DFT results

[r²SCAN+rVV10] Ni1 Sc1 (Pm-3m): incompressibility = 120 GPa
[DFT-r2SCAN] Ca3 N3 W1 (Cmcm): incompressibility = 87 GPa
[DFT-r2SCAN] C1 N4 Ti5 (I4/m): incompressibility = 289 GPa
[DFT-r2SCAN] C1 F1 Y2 (R-3m): incompressibility = 90 GPa
[DFT-r2SCAN] Mn3 Ni2 Zn1 (P-3m1): incompressibility = 145 GPa
[r²SCAN+rVV10] Li2In4AlAs3Se4 (Cmc21): incompressibility = 45 GPa
[r²SCAN+rVV10] As1 Ta2 Te1 (P-6m2): incompressibility = 161 GPa
[r²SCAN+rVV10] Cs2Cd2Te3 (I4/m): incompressibility = 15 GPa